Calculated properties

Within LAK on r2SCAN geometries, an In atom (neighbours O at 2.08, 2.08, 2.11, 2.28, 2.37 and 2.60 Å; nearest metal Zn at 3.09 Å; 4.84 Å from the defect) at an O vacancy (charge +1; the missing O was bonded to 2 In and 1 Ga; nearest metals Ga at 1.8 Å, In at 2.0 Å, In at 2.9 Å, In at 3.3 Å and Zn at 3.3 Å) in amorphous In-Ga-Zn oxide (In:Ga:Zn = 3:1:1) (remark: not checked against measurements; a learned potential made the glass; the isotropic part lacks core polarization; this form is never the stable one in HSE06) is found to have a ¹¹⁵In hyperfine tensor average (A_xx + A_yy + A_zz)/3 of 120 MHz, a ¹¹⁵In hyperfine interaction along the principal axis of weakest coupling of 118 MHz, a ¹¹⁵In HFCC (intermediate-magnitude principal component) of 118 MHz and a largest-magnitude principal value of the ¹¹⁵In hyperfine tensor of 123 MHz.
Within HSE06 on r2SCAN geometries, an In atom (neighbours O at 2.09, 2.14, 2.20, 2.24, 2.27 and 2.58 Å; nearest metal Ga at 3.14 Å; 4.97 Å from the defect) at an O vacancy holding one H (charge 0; as H on metal; the missing O was bonded to 1 In, 1 Ga and 1 Zn; nearest metals Ga at 2.0 Å, In at 2.0 Å, Zn at 2.1 Å, Zn at 2.8 Å and Ga at 3.0 Å) in a-InGaZnO4 model prepared by cooling at 3 K/ps (remark: not checked against measurements; a learned potential made the glass; it may ionize in a larger cell; this method's Ga and In couplings were 30 to 70% too small in two measured radicals; the isotropic part lacks core polarization; this form is never the stable one in HSE06) is found to have a ¹¹⁵In hyperfine tensor average (A_xx + A_yy + A_zz)/3 of 120 MHz, a ¹¹⁵In hyperfine interaction along the principal axis of weakest coupling of 119 MHz, a ¹¹⁵In HFCC (intermediate-magnitude principal component) of 119 MHz and a largest-magnitude principal value of the ¹¹⁵In hyperfine tensor of 122 MHz.
Within r²SCAN, an In atom (neighbours O at 2.05, 2.07 and 2.12 Å; nearest metal Zn at 2.73 Å; 1.63 Å from the defect) with the most spin in its sphere at an O vacancy (charge +1; the missing O was bonded to 1 In and 3 Zn; nearest metals In at 1.6 Å, Zn at 2.0 Å, Zn at 2.2 Å, Zn at 2.6 Å and Zn at 3.0 Å) in a-InGaZnO (In:Ga:Zn = 5:1:6) (remark: not checked against measurements; a learned potential made the glass; this method's Ga and In couplings were 30 to 70% too small in two measured radicals; the isotropic part lacks core polarization; this form is never the stable one in HSE06) is found to have a ¹¹⁵In hyperfine tensor average (A_xx + A_yy + A_zz)/3 of 2615 MHz, a ¹¹⁵In hyperfine interaction along the principal axis of weakest coupling of 2524 MHz, a ¹¹⁵In HFCC (intermediate-magnitude principal component) of 2529 MHz and a largest-magnitude principal value of the ¹¹⁵In hyperfine tensor of 2792 MHz.
An In atom (neighbours O at 2.12, 2.19, 2.20 and 2.33 Å; nearest metal Ga at 3.12 Å; 1.99 Å from the defect) with the most spin in its sphere at an O vacancy (charge +1; the missing O was bonded to 2 In and 1 Ga; nearest metals In at 2.0 Å, In at 3.0 Å, Ga at 3.1 Å, Ga at 3.2 Å and Ga at 3.3 Å) in non-crystalline In-Ga oxide of metal composition In:Ga = 1:1 was studied in LAK on r2SCAN geometries (remark: not checked against measurements; a learned potential made the glass; the isotropic part lacks core polarization; this form is never the stable one in HSE06), where its ¹¹⁵In hyperfine tensor average (A_xx + A_yy + A_zz)/3 equals 7548 MHz, its ¹¹⁵In hyperfine interaction along the principal axis of weakest coupling equals 7446 MHz, its ¹¹⁵In HFCC (intermediate-magnitude principal component) equals 7458 MHz and its largest-magnitude principal value of the ¹¹⁵In hyperfine tensor equals 7741 MHz.
An In atom (neighbours O at 2.13, 2.15, 2.15, 2.18, 2.25 and 2.35 Å; nearest metal Ga at 3.07 Å; 4.85 Å from the defect) at an O vacancy (charge +1; the missing O was bonded to 2 In and 1 Ga; nearest metals Ga at 1.7 Å, In at 2.0 Å, In at 2.3 Å, Ga at 3.4 Å and Ga at 3.4 Å) in non-crystalline In-Ga oxide of metal composition In:Ga = 1:2 was studied in r²SCAN (remark: not checked against measurements; a learned potential made the glass; this method's Ga and In couplings were 30 to 70% too small in two measured radicals; the isotropic part lacks core polarization; this form is never the stable one in HSE06), where its ¹¹⁵In hyperfine tensor average (A_xx + A_yy + A_zz)/3 equals 119 MHz, its ¹¹⁵In hyperfine interaction along the principal axis of weakest coupling equals 114 MHz, its ¹¹⁵In HFCC (intermediate-magnitude principal component) equals 114 MHz and its largest-magnitude principal value of the ¹¹⁵In hyperfine tensor equals 129 MHz.
An In atom (neighbours O at 2.02, 2.03, 2.08 and 2.12 Å; nearest metal Zn at 3.11 Å; 2.03 Å from the defect) at an O vacancy (charge +1; the missing O was bonded to 1 In, 1 Ga and 2 Zn; nearest metals Ga at 1.8 Å, In at 2.0 Å, Zn at 2.1 Å, Zn at 2.1 Å and Zn at 3.5 Å) in a-InGaZnO (In:Ga:Zn = 1:3:6) was studied in HSE06 on r2SCAN geometries (remark: not checked against measurements; a learned potential made the glass; this method's Ga and In couplings were 30 to 70% too small in two measured radicals; the isotropic part lacks core polarization; this form is never the stable one in HSE06), where its ¹¹⁵In hyperfine tensor average (A_xx + A_yy + A_zz)/3 equals 302 MHz, its ¹¹⁵In hyperfine interaction along the principal axis of weakest coupling equals 281 MHz, its ¹¹⁵In HFCC (intermediate-magnitude principal component) equals 282 MHz and its largest-magnitude principal value of the ¹¹⁵In hyperfine tensor equals 341 MHz.
Within r²SCAN, an In atom (neighbours O at 2.14, 2.16, 2.17, 2.18, 2.22 and 2.28 Å; nearest metal Zn at 3.12 Å; 5.46 Å from the defect) at an O vacancy holding one H (charge 0; as H on metal; the missing O was bonded to 1 In and 3 Zn; nearest metals Zn at 2.0 Å, Zn at 2.2 Å, Zn at 2.3 Å, In at 2.4 Å and Zn at 2.7 Å) in non-crystalline In-Zn oxide of metal composition In:Zn = 1:2 (remark: not checked against measurements; a learned potential made the glass; it may ionize in a larger cell; this method's Ga and In couplings were 30 to 70% too small in two measured radicals; the isotropic part lacks core polarization; this form is never the stable one in HSE06) is found to have a ¹¹⁵In hyperfine tensor average (A_xx + A_yy + A_zz)/3 of 32.8 MHz, a ¹¹⁵In hyperfine interaction along the principal axis of weakest coupling of 32.0 MHz, a ¹¹⁵In HFCC (intermediate-magnitude principal component) of 32.4 MHz and a largest-magnitude principal value of the ¹¹⁵In hyperfine tensor of 34.0 MHz.
An In atom (neighbours O at 2.16, 2.17, 2.20, 2.20, 2.21 and 2.35 Å; nearest metal Ga at 3.01 Å; 4.17 Å from the defect) at an O vacancy (charge +1; the missing O was bonded to 1 In and 3 Zn; nearest metals Zn at 1.7 Å, Zn at 1.9 Å, In at 2.1 Å, Zn at 2.5 Å and Ga at 3.6 Å) in a-InGaZnO (In:Ga:Zn = 1:1:4) was studied in LAK on r2SCAN geometries (remark: not checked against measurements; a learned potential made the glass; it may ionize in a larger cell; the isotropic part lacks core polarization; this form is never the stable one in HSE06), where its ¹¹⁵In hyperfine tensor average (A_xx + A_yy + A_zz)/3 equals 18.1 MHz, its ¹¹⁵In hyperfine interaction along the principal axis of weakest coupling equals 17.8 MHz, its ¹¹⁵In HFCC (intermediate-magnitude principal component) equals 17.9 MHz and its largest-magnitude principal value of the ¹¹⁵In hyperfine tensor equals 18.5 MHz.